## ZnGaSbTe (R3m)
r2SCAN+rVV10 results
formation energy per atom: -0.3 eV/atom

## hexagonal MgTi$_{35}$ (P-6m2, hexagonal), spin-unpolarized
DFT (r2SCAN) results
formation energy per atom: 0.0 eV/atom

## trigonal TiNb$_{3}$Al$_{2}$C$_{2}$ (P3m1, trigonal)
DFT (r2SCAN) results
formation energy per atom: -0.7 eV/atom

## Hf3N2 (P63mc)
r2SCAN+rVV10 results
formation energy per atom: -1.6 eV/atom

## SrLaFeTiO6 (F-43m)
r2SCAN+U+rVV10 results
formation energy per atom: -3.1 eV/atom

## Pb2ZrTiO6 (I4mm)
hybrid DFT (HSE06) results
formation energy per atom: -2.4 eV/atom

## orthorhombic Mo$_{2}$IrB$_{2}$ (Pnnm, orthorhombic)
DFT (r2SCAN) results
formation energy per atom: -0.4 eV/atom

## Ba3PtO4 (I4/mmm)
r2SCAN+rVV10 results
formation energy per atom: -2.3 eV/atom

## InGa7N8 (Cm)
DFT (r2SCAN) results
formation energy per atom: -0.6 eV/atom

## trigonal Ag$_{18}$In$_{8}$GaAl$_{9}$O$_{36}$ (P-3m1, trigonal)
r2SCANh results
formation energy per atom: -1.6 eV/atom

## SrNi5P2 (Immm)
DFT (r2SCAN) results
formation energy per atom: -0.6 eV/atom

## LaMnO(AsO4) (P-1)
DFT (r2SCAN) results
formation energy per atom: -2.3 eV/atom